First-principles data

Task: estimate the N12 result for W2Si (Fddd).
Answer: density of states within about 0.4 eV of the Fermi level 0.519 states/eV per atom

Task: estimate the r2SCAN+rVV10 result for substitutional Hf on the Zr site (HfZr) (site 2 of 3) in tetragonal Zr7TiN8 (P4/mmm, No. 123) (1-in-14 replacement).
Answer: density of states within about 0.4 eV of the Fermi level 0.331 states/eV per atom

Q: What does DFT (PBEsol) give for substitutional Hf on the Y site (HfY) (site 2 of 2) in monoclinic Y3Zn2Ga4 (C2/m, No. 12) (1-in-9 replacement)?
A: The density of states within about 0.4 eV of the Fermi level is 0.479 states/eV per atom.

Q: What does hybrid DFT (HSE06) give for a neutral interstitial H atom (H_i) in hexagonal La7Ir3 (P6_3mc, No. 186) (supercell of 40 atoms)?
A: The density of states within about 0.4 eV of the Fermi level is 0.836 states/eV per atom.

Q: What does r2SCAN+rVV10 give for Br substituting for S in 1T-NbS2 (P-3m1) (1 in 18)?
A: The density of states within about 0.4 eV of the Fermi level is 0.408 states/eV per atom.

Task: estimate the DFT (PBEsol) result for substitutional Hf on the La site (HfLa) in tetragonal LaScGa2 (P4/mmm, No. 123) (1-in-8 replacement).
Answer: density of states within about 0.4 eV of the Fermi level 0.621 states/eV per atom

Task: estimate the DFT (r2SCAN) result for substitutional Cd on the Ag site (CdAg) (next to 3 La and 6 Mg) in trigonal MgLaAg (P31m, No. 157) (1-in-9 replacement).
Answer: density of states within about 0.4 eV of the Fermi level 0.873 states/eV per atom

Q: What does hybrid DFT (HSE06) give for trigonal ZrRhAs (P31m, No. 157) (remark: doubtful: the average over energy may be far from the value at the Fermi level itself, and can even change the other way)?
A: The density of states within about 0.4 eV of the Fermi level is 0.371 states/eV per atom.